The (110) face of Pt4Ta in I4/m (film 13.3 angstroms in thickness) was studied in r²SCAN, where its surface energy equals 2.2 J/m2.

Within r²SCAN+SOC, the (010) face of Al4As2InSb3 in Cm (film 4.3 angstroms in thickness) (remark: doubtful: it includes the strain energy of another functional's geometry) is found to have a surface energy of 0.5 J/m2.

Within BEEF-vdW, the (100) face of MoRh2 in Pnma (film 9.4 angstroms in thickness) (remark: doubtful: it includes the strain energy of another functional's geometry) is found to have a surface energy of 2.6 J/m2.

The (001) face of CuPt2 in I4/mmm (film 11.2 angstroms in thickness) was studied in HSE (remark: doubtful: it includes the strain energy of another functional's geometry), where its surface energy equals 2.0 J/m2.

Within SOGGA, the (100) face of As2SeSiY4 in I-4m2 (film 14.3 angstroms in thickness) (remark: doubtful: it includes the strain energy of another functional's geometry) is found to have a surface energy of 0.8 J/m2.

The (110) face of SbTeY2 in P4/mmm (film 15.3 angstroms in thickness) was studied in r²SCAN+SOC (remark: doubtful: it includes the strain energy of another functional's geometry), where its surface energy equals 0.5 J/m2.

Within vdW-DF-C09, the (100) surface of Hf2PdCu2 in P4/mbm (3.4 Å film) (remark: doubtful: it includes the strain energy of another functional's geometry) is found to have a surface energy of 2.3 J/m2.

The (010) face of BaCaZn in C2/m (film 8.8 angstroms in thickness) was studied in PET-MAD-S 1.6 (machine-learned potential), where its surface energy equals 0.4 J/m2.

The (100) face of AlMg2Rh2 in P4/mbm (film 9.4 angstroms in thickness) was studied in DFT-LDA (remark: doubtful: it includes the strain energy of another functional's geometry), where its surface energy equals 2.1 J/m2.

The (001) surface of NbWB in Cmcm (6.3 Å film) was studied in GGA-PBEsol, where its surface energy equals 3.9 J/m2.

Within GGA-PBEsol, the (11-20) face of F6ReZn in R-3 (film 5.2 angstroms in thickness) is found to have a surface energy of 0.7 J/m2.

The (010) face of AuBaScSe3 in P21/m (film 10.2 angstroms in thickness) was studied in DFT-LDA (remark: doubtful: it includes the strain energy of another functional's geometry), where its surface energy equals 0.7 J/m2.